Calculated properties

At the r2SCAN+rVV10 level, the reaction O-Ta(NtBu)(NMe2)2* + NH3 → O-Ta(NtBu)(NH2)(NMe2)* + HNMe2 (co-reactant's ligand exchange; following O-H* + Ta(NtBu)(NMe2)3 → O-Ta(NtBu)(NMe2)2* + HNMe2; the grafted Ta is bonded to one O of the surface) on hydroxylated α-cristobalite SiO<sub>2</sub>(101) (single silanols, 4.9 OH/nm²) (cell area 1.63 nm²) shows an energy of the slab's highest occupied state with respect to vacuum after reaction and desorption of any gaseous byproduct of -5.74 eV, a slab ε<sub>LUMO</sub> referenced to the vacuum level (after the step, any evolved gas removed) of -1.09 eV and an outward dipole of the supercell after the reaction and removal of any gaseous by-product, minus that of the pre-reaction surface of 0.04 e Å. At the r2SCAN+rVV10 level, the etch step (*N)(*O)2Si(NH2) + HF(g) + NH3(g) → (*N)(*O)SiF(NH2) + *OH + NH3(g) (HF breaking the Si-O back bond, with NH3 as the proton's relay) on amorphous Si<sub>2</sub>N<sub>2</sub>O with 1.7 × 10¹⁴ NH<sub>2</sub>/cm², 3.4 × 10¹⁴ OH/cm² and 3.4 × 10¹⁴ NH/cm² (Si site, starting coordination 2 O (1.63, 1.64 Å) + 2 N (1.71, 1.72 Å), rupture of the 1.63 Å bond, lateral cell area 1.18 nm²) (remark: one patch of a glass that a learned potential made; one site of one small amorphous model; the surface is metastable, as it has a lower form) shows a highest occupied orbital energy of the initial slab on the absolute vacuum scale of -5.58 eV and a LUMO level of the slab before the etch step (E<sub>vac</sub> = 0) of -1.15 eV. At the r2SCAN+rVV10 level, the etch step *AsH2 + *AsH → *As + AsH3(g) (AsH3 forming from AsH2 and a neighbouring AsH; once the site has reacted with 3 HCl) on clean GaAs(110) surface (cell area 1.35 nm²) (remark: its k-points omit Γ, so the gap may be too wide; the product's form varies between like surfaces) shows a slab HOMO energy vs. vacuum after reaction, with any gas-phase product removed of -6.36 eV and a position of the slab's lowest empty electronic level after the step and loss of any gaseous product (vacuum level set to zero) of -4.69 eV. According to r2SCAN+rVV10, a neutral In atom on Si's site in 2×1-reconstructed, hydrogen-passivated silicon (001) surface under −3.0% epitaxial strain (cell area 2.22 nm²) (remark: its k-points omit Γ, so the gap may be too wide) has a highest occupied level of the slab (with In in the fourth atomic layer (between the dimer rows), relative to vacuum) of -4.71 eV, a lowest unoccupied level of the slab (with In in the fourth atomic layer (between the dimer rows), relative to vacuum) of -4.58 eV, a highest occupied level of the slab (with In in the fourth atomic layer (under a dimer row), relative to vacuum) of -4.74 eV and a lowest unoccupied level of the slab (with In in the fourth atomic layer (under a dimer row), relative to vacuum) of -4.62 eV. According to r2SCAN+rVV10, the reaction Ta(NtBu)(NEt2)3 → Ta(NtBu)(NEt2)2* + NEt2* (dissociative adsorption) on bare α-Al2O3(0001) (cell area 1.37 nm²) has a top of the slab's occupied states referenced to vacuum before the step of -6.70 eV, a vacuum-aligned lowest empty level of the slab before the surface reaction of -1.34 eV and a transition-state shift in the cell's outward dipole with respect to the surface before the reaction step of 0.38 e Å. According to r2SCAN+rVV10, the etch step (*Ge)(*GeH)2Ge• + COF2(g) → (*Ge)(*GeH)2GeF + COF(g) (the dangling bond taking F from COF2) on H-covered Ge(110) with one adatom bound to each topmost Ge (cell area 1.36 nm²) (remark: its k-points omit Γ, so the gap may be too wide) has a highest occupied orbital energy of the initial slab on the absolute vacuum scale of -4.88 eV, a LUMO level of the slab before the etch step (E<sub>vac</sub> = 0) of -4.07 eV and a slab HOMO energy vs. vacuum after reaction, with any gas-phase product removed of -5.18 eV. According to r2SCAN+rVV10, the etch step (*Ge)(*Si)GeH2 → the surface without it + GeH2(g) (GeH2 leaving; once the site has reacted with 1 H2) on Si<sub>0.5</sub>Ge<sub>0.5</sub>(100)-2×1 with one H saturating the dangling bond of each dimer atom (at the Ge that starts bonded to H at 1.53, H at 1.54, Si at 2.39 and Ge at 2.43 Å, whose 2.39 Å bond breaks, whose 2.43 Å bond breaks, 1.22 nm² cell) (remark: its k-points omit Γ, so the gap may be too wide; one random arrangement of the alloy) has a highest occupied orbital energy of the initial slab on the absolute vacuum scale of -5.07 eV, a LUMO level of the slab before the etch step (E<sub>vac</sub> = 0) of -3.31 eV, a slab HOMO energy vs. vacuum after reaction, with any gas-phase product removed of -5.17 eV and a position of the slab's lowest empty electronic level after the step and loss of any gaseous product (vacuum level set to zero) of -4.46 eV. At the r2SCAN+rVV10 level, the etch step *OH + *OH → *O + H2O(g) (H2O forming from OH and a neighbouring OH; once the site has reacted with 2 HCl) on clean bixbyite Y<sub>2</sub>O<sub>3</sub>(111) surface (cell area 1.94 nm²) shows a slab HOMO energy vs. vacuum after reaction, with any gas-phase product removed of -6.12 eV, a position of the slab's lowest empty electronic level after the step and loss of any gaseous product (vacuum level set to zero) of -2.79 eV and a Δμ<sub>⊥</sub> per cell (outward positive, post-step minus pre-step surface, any gas product gone) of -0.33 e Å.